Calculated properties

CH3C(CH3)N adsorbed on Al/Ni-terminated NiAl(110) | rev-vdW-DF2 | shortest bond from adsorbate C to surface Ni: 2.31 Å | shortest bond from adsorbate N to surface Al: 1.95 Å | shortest bond from adsorbate N to surface Ni: 2.00 Å | C-C bond length within the adsorbate: 1.51 Å | C-N bond length within the adsorbate: 1.34 Å
CH3C(CH3)N on Ni(111) | rev-vdW-DF2 | shortest bond from adsorbate C to surface Ni: 2.34 Å | shortest bond from adsorbate N to surface Ni: 1.85 Å | C-C bond length within the adsorbate: 1.50 Å | C-N bond length within the adsorbate: 1.33 Å
CH2N(C)CH2 on Ni-terminated δ-Ni2Si(100), axes b < a < c | rev-vdW-DF2 | shortest bond from adsorbate C to surface Ni: 1.93 Å | shortest bond from adsorbate C to surface Si: 1.95 Å | longest C-N bond length within the adsorbate: 1.44 Å | C-H bond length within the adsorbate: 1.10 Å
Mo(CO)6 adsorbed on the clean NiSi(010) surface, indexed in the Pnma setting with b shortest, molecular adsorption, coverage 0.89 nm⁻² | vdW-DF2 (remark: the thin slab distorts; the surface is metastable, as it has a lower form; at best metastable, as a reacted form is lower in r2SCAN+rVV10; a bond of the surface opens) | shortest bond from adsorbate C to surface Ni: 1.93 Å